Simulation summary

a Si dangling bond (backed by three Si) with added F near the interface of Si2N2O on Si(001), 1.0 Å into the Si from interface 2 / HSE06 (remark: one site in one model; the site was built around H, so may be tight; a lower structure may be missing; not checked against measurements) / dissociation energy for release of a free F atom, defect charge q = 0 in both initial and final states: 5.33 eV / dissociation energy to release a free F atom with the Fermi level at the VBM of Si (positive if bound): 5.33 eV / energy gained on binding a free fluorine atom when the Fermi level lies at silicon mid-gap: 5.33 eV / energy required to remove F as a free atom with EF at the bottom of the Si conduction band: 5.14 eV
N vacancy with added F near the interface of Al2O3 on GaN(0001), depth 1.5 Å in the GaN, Ga-polar (0001) face against Al₂O₃, interface 1 / HISS (remark: one site in one model; not checked against measurements) / dissociation energy for release of a free F atom, defect charge q = 0 in both initial and final states: 5.21 eV / F removal energy referenced to the free atom at EF = Ev + Eg of GaN (positive if bound): 4.40 eV